First-principles data

| crystal | space group | method | onset of direct absorption at 1 per μm [eV] | calculated onset above band gap [eV] | onset of direct absorption at 10 per μm [eV] | direct absorption at 589 nm [per μm] | efficiency of an ideal solar cell 0.5 μm thick by direct absorption [%] |
|---|---|---|---|---|---|---|---|
| NaBa3SbO6 | R-3c | r2SCAN shifted to the HSE06 gap | 5.07 | 0.38 | 5.64 | 0.00 | 0.0 |
| C<sub>10</sub>H<sub>10</sub>BiN<sub>11</sub> | Cmc2<sub>1</sub>, no. 36 | r2SCAN shifted to the HSE06 gap+SOC | 3.68 | 0.04 | 3.86 | 0.00 | 0.6 |
| TeS<sub>7</sub>Cl<sub>2</sub> | Pnma, no. 62 | r2SCAN+rVV10 shifted to the HSE06 gap | 3.05 | 0.05 | 3.28 | 0.00 | 4.0 |
| Gd<sub>2</sub>TiO<sub>5</sub> | P2<sub>1</sub>/c, no. 14 | r2SCAN shifted to the HSE06 gap | 5.72 | 0.19 | 6.03 | 0.00 | 0.0 |
| K6U2Mo4O21 | P-1 | r2SCAN shifted to the HSE06 gap+SOC | 3.80 | 0.01 | 5.04 | 0.00 | 0.2 |
| BaPaNbO<sub>6</sub> | P-31c, no. 163 | r2SCAN shifted to the HSE06 gap | 5.05 | 0.11 | 5.38 | 0.00 | 0.0 |
| RbCaP3O9 | P-6c2 | r2SCAN shifted to the HSE06 gap | 8.29 | 1.33 | 9.02 | 0.00 | 0.0 |
| LiAgSnCl4 | Imma | r2SCAN+rVV10 shifted to the HSE06 gap | 4.12 | 0.31 | 4.26 | 0.00 | 0.0 |
| K4TlI5 | I4/m | r2SCAN shifted to the HSE06 gap+SOC | 3.58 | 0.00 | 3.58 | 0.00 | 1.0 |
| Pb8Y6OF32 | R-3 | r2SCAN shifted to the HSE06 gap+SOC | 5.05 | 0.02 | 5.05 | 0.00 | 0.0 |
| Mn<sub>2</sub>VF<sub>6</sub> | P4<sub>2</sub>/mnm, no. 136 | r2SCAN+U shifted to the HSE06 gap | 4.67 | 1.63 | 8.07 | 0.00 | 0.1 |
| C<sub>11</sub>H<sub>16</sub>O<sub>8</sub> | P2<sub>1</sub>, no. 4 | r2SCAN+rVV10 shifted to the HSE06 gap | 4.86 | 0.65 | 5.63 | 0.00 | 0.0 |
| C7H9Br4NTi | Aea2 | r2SCAN+rVV10 shifted to the HSE06 gap | 3.32 | 0.03 | 3.37 | 0.00 | 2.2 |
| KSr<sub>3</sub>Br<sub>7</sub> | Cmcm, no. 63 | r2SCAN+rVV10 shifted to the HSE06 gap | 5.27 | 0.31 | 6.39 | 0.00 | 0.0 |
| Al<sub>11</sub>O<sub>15</sub>N | P1, no. 1 | r2SCAN shifted to the HSE06 gap | 6.27 | 0.31 | 8.05 | 0.00 | 0.0 |
| Tl<sub>2</sub>SrP<sub>2</sub>O<sub>6</sub> | C2/m, no. 12 | r2SCAN shifted to the HSE06 gap | 4.76 | 0.21 | 5.18 | 0.00 | 0.0 |
| C<sub>12</sub>H<sub>10</sub>O<sub>12</sub>Pb<sub>3</sub> | C2/c, no. 15 | r2SCAN+rVV10 shifted to the HSE06 gap | 5.41 | 0.11 | 5.67 | 0.00 | 0.0 |
| Tl3Zn2CrF9 | C2/m | r2SCAN+U shifted to the HSE06 gap | 3.05 | 0.19 | 5.90 | 0.00 | 3.1 |
| CaNb2O6 | Pbam | r2SCAN shifted to the HSE06 gap | 4.81 | 0.65 | 5.00 | 0.00 | 0.0 |
| BaCoOS | Cmcm, no. 63 | r2SCAN shifted to the HSE06 gap | 3.33 | 0.21 | 3.53 | 0.00 | 2.1 |
| C<sub>5</sub>H<sub>12</sub>N<sub>8</sub>O<sub>8</sub> | I-4, no. 82 | r2SCAN+rVV10 shifted to the HSE06 gap | 5.32 | 0.18 | 5.32 | 0.00 | 0.0 |
| Li2PbHfF8 | I-4 | r2SCAN shifted to the HSE06 gap | 7.38 | 0.07 | 7.38 | 0.00 | 0.0 |
| Li<sub>2</sub>ReF<sub>6</sub> | P4<sub>2</sub>/mnm, no. 136 | r2SCAN shifted to the HSE06 gap | 4.31 | 0.28 | 8.10 | 0.00 | 0.0 |
| Ag2Nb4O11 | Cc | r2SCAN shifted to the HSE06 gap | 3.79 | 0.15 | 3.97 | 0.00 | 0.4 |